Calculated properties

compound  system  theory  remark  result
amorphous Al2O3 with 7.2 OH per nm²  reaction O-H* + WOCl4 → O-WOCl3* + HCl, 1.11 nm² cell  ωB97M-V//r²SCAN+rVV10  not checked against measurements; one patch of a glass that a learned potential made; other bonds change too; the slab has a lower form  ΔE, separated reactants → adsorbed products -1.96 eV; E(separated products) − E(separated reactants) -1.41 eV; desorption energy of the gaseous by-product 0.55 eV
H atom transfer from adsorbed HCHO to the Si-terminated TaSi2(10-12) surface, leaving HCO*  -  RPBE//rev-vdW-DF2  not checked against measurements; the surface itself rearranges  ΔE_rxn (species adsorbed separately) 0.48 eV